bixbyite In2O3, substitutional Li impurity at the In site (Li_{In}), In sublattice position coordinated by 6 O atoms, mean separation 2.19 Å, total spin magnetization 1 μB (charge state -1), 0 μB (charge state -2); HISS (remark: one charge is never the lowest (negative U)); mass-weighted lattice relaxation ΔQ between the -1 and -2 charge states: 3.32 amu^½ Å; maximum atomic displacement between charge states -1 and -2: 0.20 Å
SrNi12B6 (space group R-3m, #166), relaxed using the r2SCAN functional; LAK + Boltzmann transport with a constant mean free path (remark: the same calculation in r2SCAN missed its lab check); ordinary low-field Hall coefficient RH for B ∥ a at 295 K (negative for electrons): -1.36 ×10⁻¹⁰ m³/C; RH (ordinary, B → 0, B ∥ c, T = 295 K, negative if electron-like): -0.435 ×10⁻¹⁰ m³/C; directionally averaged low-field Hall coefficient R0 at T = 295 K: -1.05 ×10⁻¹⁰ m³/C
gaseous NbO, name: niobium monoxide; ωB97M-V//ωB97X-D3(BJ) (remark: the doublet is spin-contaminated, so the true gap may differ much); change in electronic energy from quartet to doublet: 0.44 eV
bare β-Ga2O3(010), reaction Ga* + 3 Hacnac(g) → Ga vacancy holding 3 H + Ga(acnac)3(g) (acnac = 4-iminopent-2-en-2-olate) at a top Ga atom (originally bonded to 3 O), 1.37 nm² cell; ωB97M-V//r2SCAN+rVV10 (remark: r2SCAN+rVV10 missed its lab check on which materials etch; the surface is metastable, as it has a lower form); overall reaction energy, normalized per atom removed: -3.56 eV
chlorine as an impurity at the asymmetrical 70° (10 -6 -4 1)//(8 -6 -2 -9) boundary in h.c.p. ruthenium, lowest-energy decoration found, 7.94 solute atoms per nm²; RPBE (remark: not checked against measurements; the solute changed the boundary's structure; a lower structure may exist); mean segregation energy per solute atom from the most favorable site in bulk Ru, negative if bound: -3.82 eV
gaseous Ru(CO)2(CNMe), name: dicarbonyl(methyl isocyanide)ruthenium; ωB97M-V//ωB97X-D3(BJ) (remark: not checked against measurements); vertical ionization energy: 6.44 eV; vertical electron affinity (VEA): 0.61 eV; electron affinity (adiabatic): 0.98 eV; vertical electron detachment energy of the anion: 1.72 eV
Mo (space group Im-3m), Hf migration by the vacancy mechanism, on Mo's site, paired with a vacancy of Mo; RPBE on r2SCAN geometries (remark: the same calculation in r2SCAN missed its lab check on differences between solutes); activation energy of diffusion with equilibrium vacancies: 3.96 eV; Ea for diffusion at constant cv: 1.17 eV
gaseous Ge(hmds), name: (bis(trimethylsilyl)amido)germanium; ωB97M-V//ωB97X-D3(BJ) (remark: not checked against measurements); vertical ionization energy: 6.07 eV; adiabatic ionization potential: 5.63 eV; vertical electron affinity (VEA): 0.40 eV; electron affinity (adiabatic): 0.79 eV; vertical electron detachment energy of the anion: 1.06 eV
the gas-phase insertion MoO2Br2 + SiF2 → MoO2(SiBrF2)Br; transition-state theory with Eckart tunneling on ωB97M-V//ωB97X-D3(BJ) (remark: this method missed its lab check on rates; a lower saddle may exist; part of the path wasn't followed, so the barrier may be higher; may be far slower at low pressure); log₁₀ of the rate coefficient in cm³ molecule⁻¹ s⁻¹ at 100 °C in the high-pressure limit: -15.4; log₁₀ of the rate coefficient in cm³ molecule⁻¹ s⁻¹ at 200 °C in the high-pressure limit: -15.2; log₁₀ of the rate coefficient in cm³ molecule⁻¹ s⁻¹ at 300 °C in the high-pressure limit: -15.1; log₁₀ of the rate coefficient in cm³ molecule⁻¹ s⁻¹ at 400 °C in the high-pressure limit: -14.9
gas-phase ligand exchange RhCp(CO)2 + AlCl3 → RhCl(CO)2 + AlCpCl2; ωB97X-D3(BJ); bond length r(Rh–C) (reactant 1, reacting bond): 2.23 Å; first-reactant Mayer bond order for the Rh–C bond that undergoes reaction: 1.68; Hirshfeld atomic charge on rhodium in reactant 1: 0.21 e; reacting Al-Cl bond distance in reactant 2: 2.07 Å; Al–Cl Mayer bond order in the second reactant (reacting bond): 1.27; Hirshfeld charge at the Al center of the second reactant: 0.54 e
oxygen vacancy with incorporated nitrogen near the interface between amorphous Al2O3 and the amorphous InGaZnO4 beneath it, distance from interface 1 into the amorphous InGaZnO4: 0.2 Å; r²SCAN (remark: one site in one model; the glass itself may hold the carrier; includes a wider rearrangement of the stack; the same calculation in HSE06 missed its lab check); (+4/+2) charge transition level above the a-InGaZnO4 VBM: 0.92 eV; (+2/0) charge transition level above the a-InGaZnO4 VBM: 1.31 eV; (+2/-1) charge transition level above the a-InGaZnO4 VBM: 1.33 eV
isolated slab with 6 metal-atom layers built from bulk P21/c ZrO2 in the (010) orientation, 2 F in place of one O, substitution density 1 per 27 Å² on each surface; r2SCAN+rVV10 (remark: not checked against measurements); distance between cation planes 1 and 2, counting inward from the surface (average of top and bottom faces): 2.617 Å; distance between cation planes 2 and 3, counting inward from the surface (average of top and bottom faces): 2.628 Å; distance between cation planes 3 and 4, counting inward from the surface (average of top and bottom faces): 2.614 Å